Formula; Space group; System; experiment; Method; Remark; Result
ScP; P-6m2; +3% uniaxial strain along [11-20]; unstrained ScP (Fm-3m): band gap 1.1 eV; HSE12; -; calculated bandgap energy 0.00 eV
SrIn2O4; Ama2; -; -; SevenNet-l3i5+D3(BJ) (machine-learned potential); -; enthalpy of formation -1.85 eV per atom
NaMoIn2F6; P4/mmm; P4/mmm order with 33% unlike pairs; -; DFT (LDA); doubtful: it includes the strain energy of another functional's geometry; ΔE relative to the Fm-3m configuration 69.53 meV per atom
Sc4Ir2Zn; R-3m; -; -; PET-OMat-S (machine-learned potential); -; compression modulus 106 GPa
Ni9Al2Si; P4/mmm; at 4.5 GPa; -; TM; doubtful: the cell isn't fully relaxed; mean atomic volume 10.5 Å³ per atom
Cs2HfClBr5; I4mm; -; -; DFT-r2SCAN; -; "volumetric mass density 4.521 g/cc; mean nearest-neighbour (NN) spacing 2.849 angstrom; length of lattice vector a 7.705 angstrom; c-axis lattice parameter 10.88 angstrom; average of the 6 shortest interatomic distances from the Hf site 2.585 angstrom"
RePd5; Cmmm; +2.4% biaxial strain in the (001) plane, other dimensions held; -; r2SCAN+SOC; -; "electronic DOS in a window of about ±0.2 eV centered on the Fermi energy 0.880 states/eV per atom; ΔE vs. the undeformed cell 22.90 meV per atom; mean biaxial stress (tension positive) 9.581 GPa"
SrAg2C2O6; P-3; -; -; MGGAC; doubtful; directional harmonic mean hole mass ⟨1/m_h*⟩⁻¹ 2.630 m_e
Bi4Te3; R-3m; -; -; rev-vdW-DF2; -; enthalpy of formation -0.16 eV per atom
SnSc2Te4; R-3m; -; -; vdW-DF-cx; -; calculated bandgap energy 0.00 eV
SnGe2C3Si2; P1; +2.4% biaxial strain in the (001) plane; -; r2SCAN0; -; calculated bandgap energy 1.26 eV
3R-LaCuO2; -; +0.8% biaxial strain in the (10-10) plane; -; DFT-r2SCAN; doubtful; directional harmonic mean hole mass ⟨1/m_h*⟩⁻¹ 2.068 m_e
C10H4Cl2N4S4; P21/c; -; -; rVV10; -; electron band mass 0.72 m_e
CdRuNi2C; P4/mmm; -; -; DFT-r2SCAN; -; "electronic DOS in a window of about ±0.2 eV centered on the Fermi energy 0.360 states/eV per atom; G_Hill 95.45 GPa; Young's modulus E in the Hill approximation 249.8 GPa; elastic stiffness coefficient c11 331.4 GPa; elastic stiffness coefficient c12 162.3 GPa; elastic stiffness coefficient c13 125.2 GPa"
Mg2Al; P21/m; -; -; revTPSS; -; enthalpy of formation 0.04 eV per atom
Ti2Pd2Co2ZnAl; P-4m2; -; -; SevenNet-0 (machine-learned potential); -; "elastic stiffness coefficient c44 50.11 GPa; Poisson's ratio ν_H in the Hill approximation 0.410; aggregate compressional wave velocity V_P 5.001 km s⁻¹; transverse acoustic velocity v_T in polycrystalline form 1.956 km s⁻¹; θ_D from the mean sound velocity 276.0 K"